First-principles data

Pm-3m MgPd(110) on Cmcm ScGe(111) was studied in r2SCAN+rVV10, where its work of separation W_sep equals 2.09 J m⁻², its minimum interfacial distance equals 2.67 Å and its contact potential difference Φ(film) − Φ(substrate) equals -0.11 eV.